DFT results

At the rev-vdW-DF2 level, MoO(OH)Cl2 on Mo(111) (remark: this method missed its lab check; some starts fell apart, so it may be short-lived) shows a formation energy taking Mo(s), HCl(g), H2O(g) and H2(g) as the reference states of -6.69 eV.
At the DFT (r2SCAN) level, F occupying the oxygen site in amorphous 3:1:2 In-Ga-Zn oxide (at an O site originally bonded to In at 2.09 Å, In at 2.10 Å, In at 2.15 Å, Fermi level at the conduction band minimum, against ½F2 and ½O2) (remark: a learned potential made the glass; not checked against measurements; one site in one model; in a larger cell the conduction band may take its electrons; includes a lasting rearrangement of the glass) shows a formation energy in charge state -1 of 0.29 eV.
At the rev-vdW-DF2 level, CH2CC/RuAl(100) (Al-terminated) (remark: this method missed its lab check) shows a ΔEf [CH4(g)/H2(g) reference] of 4.22 eV.
According to rev-vdW-DF2, the Ta(CH3O)3 adsorbate on an ε-TaN(10-11) slab with N termination (remark: this method missed its lab check) has a formation energy taking Ta(s), CH4(g), H2O(g) and H2(g) as the reference states of -1.86 eV.
According to r2SCAN+rVV10//rev-vdW-DF2, atomic H adsorbed on Al-terminated θ-CuAl2(001) precovered with 13.7 O per nm² (1.46 nm² cell) (remark: the same calculation in rev-vdW-DF2 missed its lab check on clean surfaces; the surface itself rearranges; the layer rearranges into a lower form than its reference; the layer has a lower arrangement that the search missed; may include a further rebuilding of the surface) has a formation energy referenced to gas-phase H2 of -0.34 eV and a coverage-induced change in adsorption energy from the clean surface (positive if weaker) of -0.27 eV.
At the RPBE//rev-vdW-DF2 level, the Co(CH3C(O)CHC(CH2)O) adsorbate on the Co(0001) slab (remark: the same calculation in rev-vdW-DF2 missed its lab check) shows a formation energy taking Co(s), CH4(g), H2O(g) and H2(g) as the reference states of 7.87 eV.
At the RPBE//rev-vdW-DF2 level, adsorbed AlClF on the Al-terminated γ-TiAl(110) surface (remark: the same calculation in rev-vdW-DF2 missed its lab check) shows a formation energy taking Al(s), HCl(g), HF(g) and H2(g) as the reference states of -3.26 eV.
According to hybrid DFT (HSE06), N on O's site in amorphous In-Ga-Zn oxide (In:Ga:Zn = 2:3:1) (at an O site originally bonded to Ga at 1.85 Å, Ga at 2.02 Å, In at 2.09 Å, Fermi level at the conduction band minimum, against ½N2 and ½O2) (remark: a learned potential made the glass; not checked against measurements, and a related check on crystals missed; one site in one model; includes a lasting rearrangement of the glass) has a formation energy in charge state -1 of 3.84 eV.
At the hybrid DFT (HSE06) level, the chlorine-on-oxygen substitutional defect in InGaZnO4 (amorphous, 3 K/ps cooling) (at an O site originally bonded to Ga at 1.88 Å, Zn at 2.02 Å, Zn at 2.10 Å, In at 2.29 Å, Fermi level at the conduction band minimum, against ½Cl2 and ½O2) (remark: a learned potential made the glass; not checked against measurements; one site in one model; includes a lasting rearrangement of the glass) shows a formation energy in charge state +1 of 1.69 eV and a formation energy in charge state -1 of 3.59 eV.
At the rev-vdW-DF2 level, atomic Al adsorbed on Al-terminated Al3Ta(110) (remark: this method missed its lab check) shows an E_f vs. bulk Al of 0.25 eV.
At the optB88-vdW//rev-vdW-DF2 level, CN adsorbed on Ru/Si-terminated CsCl-type RuSi(110) (remark: the same calculation in rev-vdW-DF2 missed its lab check) shows an E_f [CH4(g)/NH3(g)/H2(g) reference] of 2.54 eV.
According to HSE06 (relaxed in HSE06), Cl_O in amorphous In-Zn oxide (In:Zn = 2:1) (at an O site originally bonded to In at 2.11 Å, In at 2.14 Å, In at 2.16 Å, Zn at 2.39 Å, Fermi level at the conduction band minimum, against ½Cl2 and ½O2) (remark: a learned potential made the glass; not checked against measurements; one site in one model; includes a lasting rearrangement of the glass) has a formation energy in charge state -1 of 2.56 eV.
At the DFT (r2SCAN) level, interstitial H near the interface of amorphous HfO2 on amorphous InGaZnO4 (1.9 Å into the amorphous InGaZnO4 from interface 1, bonded to 1 O at charge +1, bonded to 1 O at charge -1, Fermi level at the VBM of amorphous InGaZnO4, against H2 molecules) (remark: one site in one model; the H stays a proton, with its electrons on the stack's own atoms; not checked against measurements) shows a defect formation energy in charge state -1 of 2.65 eV.
According to HISS, self-trapped holes (a peroxide at charge +2) in amorphous In-Ga-Zn oxide (In:Ga:Zn = 2:1:3) (on atoms within a few Å of an O site at the top of the valence band, originally bonded to Ga at 1.98 Å, Zn at 2.02 Å, In at 2.22 Å, In at 2.30 Å, Fermi level at the conduction band minimum, against the perfect film) (remark: a learned potential made the glass; not checked against measurements, and a related check on crystals missed; one site in one model) has a formation energy in charge state +2 of 4.40 eV.
According to hybrid DFT (HSE06), interstitial H in amorphous In-Ga-Zn oxide (In:Ga:Zn = 5:1:3) (mean over sites, Fermi level at the conduction band minimum, against ½H2) (remark: a learned potential made the glass; not checked against measurements; some of its traps are shallow in r2SCAN, and may ionise in a larger cell) has a formation energy in charge state -1 of 0.86 eV.
At the optB88-vdW//rev-vdW-DF2 level, RhCl(PF3) on Rh(211) (remark: the same calculation in rev-vdW-DF2 missed its lab check; some starts fell apart, so it may be short-lived) shows a ΔE_form, energy zero set by solid Rh and HCl, HF, PH3 and H2 gases of -4.41 eV.
At the optB88-vdW//rev-vdW-DF2 level, CH3C(CH3)N adsorbed on the Co/Si termination of CoSi(100) (remark: the same calculation in rev-vdW-DF2 missed its lab check) shows an E_f [CH4(g)/NH3(g)/H2(g) reference] of 1.65 eV.
According to optB88-vdW//rev-vdW-DF2, SiH2OC(CH3)(CHC(CH3)(O)) adsorbed on Sc/Si-terminated ScSi(010) (axes c < a < b) (remark: the same calculation in rev-vdW-DF2 missed its lab check; the program warned about an electronic state) has an E_f (vs. CH4(g), H2O(g), SiH4(g), H2(g)) of 1.56 eV.
At the DFT (r2SCAN) level, Cl on O's site in amorphous In-Ga-Zn oxide (In:Ga:Zn = 10:1:1) (at an O site originally bonded to In at 2.01 Å, In at 2.12 Å, In at 2.14 Å, Fermi level at the conduction band minimum, against ½Cl2 and ½O2) (remark: a learned potential made the glass; not checked against measurements; one site in one model; in a larger cell the conduction band may take its electrons) shows a formation energy in charge state -1 of 2.79 eV.
According to optB88-vdW//rev-vdW-DF2, cyclo[C(CHC)CHCHCHCHCH]* on Ru(10-15) (remark: the same calculation in rev-vdW-DF2 missed its lab check) has a ΔEf [CH4(g)/H2(g) reference] of 5.90 eV.
According to hybrid DFT (HSE06), N_O in amorphous Ga-Zn oxide (Ga:Zn = 1:2) (at an O site originally bonded to Zn at 1.90 Å, Zn at 1.92 Å, Zn at 1.95 Å, Zn at 2.04 Å, Fermi level at the conduction band minimum, against ½N2 and ½O2) (remark: a learned potential made the glass; not checked against measurements, and a related check on crystals missed; a single hole may be bound too weakly; one site in one model) has a formation energy in charge state 0 of 4.83 eV.
At the HISS level, Cl_O in amorphous In-Ga oxide (In:Ga = 2:1) (at an O site originally bonded to Ga at 1.90 Å, In at 2.14 Å, In at 2.20 Å, In at 2.43 Å, Fermi level at the conduction band minimum, against ½Cl2 and ½O2) (remark: a learned potential made the glass; not checked against measurements; one site in one model) shows a formation energy in charge state +1 of 2.77 eV.
At the RPBE//rev-vdW-DF2 level, SiICH2CHCH2 adsorbed on the Ni/Si termination of NiSi(111) (remark: the same calculation in rev-vdW-DF2 missed its lab check; the surface itself rearranges) shows an E_f (vs. CH4(g), SiH4(g), HI(g), H2(g)) of 1.54 eV.
At the HSE06 (relaxed in HSE06) level, interstitial F in amorphous In-Zn oxide (In:Zn = 1:3) (at a site where it rests at charge -1 as a fluoride ion, with F bonded to Zn at 2.09 Å, Zn at 2.10 Å, Zn at 2.21 Å, Fermi level at the conduction band minimum, against ½F2) (remark: a learned potential made the glass; not checked against measurements; one site in one model) shows a formation energy in charge state -1 of -2.78 eV.
According to hybrid DFT (HSE06), missing O atom near the interface of amorphous HfO2 with amorphous InGa3Zn2O8 (1.0 Å into the amorphous HfO2 from interface 1, at a site bonded to 3 Hf, Fermi level at the VBM of amorphous InGa3Zn2O8, against O2 molecules) (remark: one site in one model; not checked against measurements) has a defect formation energy in charge state +1 of 2.50 eV and a defect formation energy in charge state 0 of 6.43 eV.
According to HISS, F_i in a-In-Ga-Zn-O (In:Ga:Zn = 2:1:1) (at a site where it rests at charge -1 as a fluoride ion, with F bonded to In at 2.15 Å, Zn at 2.23 Å, In at 2.24 Å, Fermi level at the conduction band minimum, against ½F2) (remark: a learned potential made the glass; not checked against measurements; one site in one model) has a formation energy in charge state -1 of -3.64 eV.
According to RPBE//rev-vdW-DF2, the SiN(CH3)2 adsorbate on the Si termination of hexagonal MoSi2(10-11) (remark: the same calculation in rev-vdW-DF2 missed its lab check) has an E_f (vs. CH4(g), NH3(g), SiH4(g), H2(g)) of 1.34 eV.
According to hybrid DFT (HSE06), an O vacancy near the interface of Al2O3 on 4H-SiC(0001) (3.4 Å into the amorphous Al2O3 from interface 1, the Si face, (0001), of 4H-SiC against Al2O3, at a site bonded to 3 Al, Fermi level at the VBM of 4H-SiC, against O2 molecules) (remark: one site in one model; includes a wider rearrangement of the stack; not converged with the cell's size; a lower structure may be missing; not checked against measurements) has a defect formation energy in charge state +2 of 2.46 eV.
According to HSE06 (relaxed in HSE06), N occupying the oxygen site in amorphous 1:3:2 In-Ga-Zn oxide (at an O site originally bonded to Ga at 1.84 Å, Ga at 1.85 Å, Zn at 1.99 Å, Fermi level at the conduction band minimum, against ½N2 and ½O2) (remark: a learned potential made the glass; not checked against measurements, and a related check on crystals missed; one site in one model) has a formation energy in charge state +1 of 5.71 eV, a formation energy in charge state 0 of 4.52 eV and a formation energy in charge state -1 of 3.54 eV.
According to optB88-vdW//rev-vdW-DF2, cyclo[C(CH)CCCHCH] adsorbed on Si-terminated IrSi(011) (axes b < a < c) (remark: the same calculation in rev-vdW-DF2 missed its lab check) has a ΔEf [CH4(g)/H2(g) reference] of 7.36 eV.
According to rev-vdW-DF2, CHCHC adsorbed on Si-terminated HfSi(210) (axes b < c < a) (remark: this method missed its lab check) has a ΔEf [CH4(g)/H2(g) reference] of 3.23 eV.
At the hybrid DFT (HSE06) level, an interstitial O2 molecule in amorphous In-Ga-Zn oxide (In:Ga:Zn = 1:1:2) (at a site beside a void where it rests at charge 0 as a triplet O2 molecule, with O bonded to no metal, and O bonded to no metal, Fermi level at the conduction band minimum, against O2 gas) (remark: a learned potential made the glass; not checked against measurements, and a related check on crystals missed; without dispersion; one site in one model) shows a formation energy in charge state 0 of 0.47 eV, a formation energy in charge state -1 of 0.18 eV and a formation energy in charge state -2 of -0.22 eV.